Calculated properties

According to DFT-PBEsol, cubic Cu₂O in Pn3̄m ((111) biaxial strain, ε = +1.2%) has a cell parameter a of 4.251 angstrom, a calculated density of 6.193 g/cm³, a mean nearest-neighbor separation of 1.840 angstrom, a shortest bond length from O to its first coordination sphere of 1.839 angstrom, a maximum first-shell bond length around oxygen of 1.842 angstrom and an out-of-plane strain normal to (111) of -2.309 %. When unstrained Cu2O (Cu2O type, Pn-3m) is measured, the density is 6.1 g/cm³ (293 K, X-ray density). When unstrained Cu2O (cubic, Pn-3m) is measured, a = 4.26 Å.

According to DFT-r2SCAN, B2 MgAu has an elastic stiffness c44 of 56.68 GPa, a melting temperature of 1301 K, a Poisson's ratio ν_H in the Hill approximation of 0.339, a v_L (polycrystal) of 3.618 km s⁻¹, a transverse sound velocity v_t of the polycrystalline aggregate of 1.788 km s⁻¹ and a Debye temperature (elastic) of 230.4 K. Experiment gives it a melting point of 1150 °C (thermal analysis).